Calculated properties

orthorhombic Mo$_{2}$Se$_{6}$W in Cmcm by r²SCAN → volumetric mass density 7.21 g/cm3, decomposition energy ΔE$_{d}$ (compound minus competing phases) -3 meV/atom, cohesive energy E$_{c}$ 4.53 eV/atom
orthorhombic AsB$_{5}$P$_{4}$ in C222$_{1}$ by r2SCAN+rVV10 → volumetric mass density 3.50 g/cm3, decomposition energy ΔE$_{d}$ (compound minus competing phases) 9 meV/atom, cohesive energy E$_{c}$ 5.29 eV/atom
cubic C$_{6}$Co$_{9}$Fe$_{12}$Ge$_{2}$ in Fm$\bar{3}$m by PBEsol → maximum local magnetic moment 0.96 Bohr magnetons, magnetization 0.44 T, absolute spin polarisation at the Fermi level 18 %, energy advantage of parallel spin alignment over the best alternative arrangement 4 meV per magnetic atom
Cd4TeSe3 in P-43m by HSE06 with spin-orbit coupling → calculated band gap 1.21 eV
monoclinic Cl$_{6}$Mg$_{2}$Ru in C2/m by r2SCANh → calculated band gap 3.25 eV
orthorhombic AsSc$_{3}$ in Cmcm by r²SCAN → specific surface energy of the easiest face in its most favourable termination 1.08 J/m^2, WF of the most easily formed facet in its most stable termination 2.44 eV
Zn8Ge6IrNbO24 in No. 2, start: r²SCAN by GW (G₀W₀@r2SCAN) → calculated band gap 2.21 eV
tetragonal GePaTe in I4/mmm by r²SCAN (remark: the magnetic order is undecided) → magnetic moment per atom 0.00 μB/atom
orthorhombic AsPt$_{3}$Te$_{2}$ in Cmcm by r²SCAN → formation energy per atom -0.20 eV/atom
monoclinic CuNi$_{3}$O$_{5}$ in Cm by r²SCAN → elastic shear modulus 44 GPa, Young's modulus 113 GPa
monoclinic O$_{17}$V$_{2}$W$_{4}$ in C2/m by r2SCANh → magnetic moment per atom 0.00 μB/atom
triclinic B$_{2}$Cd$_{7}$F$_{8}$S$_{6}$ in P1, spin-paired calculation by r2SCAN+rVV10 → volumetric mass density 4.48 g/cm3, cohesive energy E$_{c}$ 3.83 eV/atom
tetragonal F$_{35}$K$_{17}$Mg$_{9}$OSr in I4mm by r2SCAN+rVV10 → calculated band gap 4.11 eV
tetragonal Ni$_{2}$SiZn in P4/mmm by r²SCAN → formation energy per atom -0.39 eV/atom
orthorhombic Mo$_{2}$Si$_{6}$V (001) in Immm by r²SCAN → work function Φ 4.47 eV
half-Heusler MgPtSb (100) by r²SCAN → work function Φ 4.49 eV
tetragonal potassium vanadium trioxide in P4mm by r2SCAN+rVV10 → magnetic moment per atom 0.00 μB/atom
Be2SeS in I-42d, (102) surface by r2SCAN+rVV10 → surface energy per unit area 0.78 J/m^2
monoclinic HLiO$_{4}$Te (010) in Pc by r2SCAN+D4 → E$_{vac}$ − E$_{VBM}$ 6.87 eV
Dy2Mg2NiCuBi4 in No. 25, (001)-oriented surface by r²SCAN (remark: on the MgBi side of (001), next to Bi and Mg) → r2SCAN H$_{2}$(g) dissociative chemisorption barrier 1.53 eV, DFT-r2SCAN energy of side-by-side H$_{2}$ dissociation products 1.27 eV, r2SCAN transition-state energy for H$_{2}$ dissociation 1.53 eV
cubic Hf$_{2}$IrRe in Fm$\bar{3}$m by r²SCAN → bulk modulus K 224 GPa
CaNb2O6 in P21/c by r²SCAN → volumetric mass density 4.78 g/cm3, decomposition energy ΔE$_{d}$ (compound minus competing phases) -31 meV/atom, cohesive energy E$_{c}$ 6.68 eV/atom; vs experiment: CaNb2O6 (orthorhombic, Pbcn): density 4.78 g/cm³ (single crystal, X-ray density, X-ray diffraction)
trigonal Ca$_{5}$O$_{13}$V$_{3}$ in P$\bar{3}$, spin-paired calculation by r2SCAN+U → V/N 13.6 Å³/atom
Ge5As2Te8 in P-3m1 by r2SCAN+D4 → sliding energy barrier 2.29 meV Å⁻², energy barrier for interlayer sliding at the more resistant gap if two exist 2.29 meV Å⁻²